Computed values

C12H16NiO2S8 (space group P-1, triclinic), external pressure of 4 GPa by OFR2 → electron band mass 1.70 m0
NaBiTi2O6 (space group P4mm) by BLYP (remark: doubtful) → electron band mass 0.88 m0
C2N4O4S3 (space group C2/c), at 1.5 GPa by rVV10 → electron band mass 2.59 m0
zinc metastannate (space group I4/mcm, tetragonal) by r2SCAN → electron band mass 0.19 m0
mercury tetraborate (space group Cmcm, orthorhombic) by vdW-DF-C09 → electron band mass 0.75 m0
In3AlGa2P3Sb3 (space group P31m, trigonal) by LAK → electron band mass 0.12 m0
h-tungstic oxide (space group P6/mmm, hexagonal), sheared by +3.38% between the [1-100] and [0001] axes by r2SCAN → electron band mass 0.28 m0; vs experiment: unstrained WO3 (P21/c): electron mass = 0.9 m_e (298 K, approximate value)
α-silver gallium oxide (space group R-3m, rhombohedral), +1.6% [0001] uniaxial strain, lateral dimensions fixed by LDA → electron band mass 0.34 m0
TlNiAlF6 (space group P312, trigonal), (0001) biaxial strain, ε = +3.6% by PBEsol → electron band mass 4.99 m0
SrS (space group Pm-3m), at 4.5 GPa by AM05 → electron band mass 0.31 m0
Ba5SnS6 (space group C2/m) by AK13 (remark: doubtful) → electron band mass 0.66 m0
Ga3AlNP3 (space group Pmm2) by r2SCAN+rVV10 (remark: doubtful) → electron band mass 0.16 m0